formula; symmetry; method; reflectance (450 nm) [%]; reflectance (550 nm) [%]; reflectance (633 nm) [%]; reflectance (650 nm) [%]
Ni2ZnP; Pnma, No. 62; r2SCAN; 43; 47; 50; 50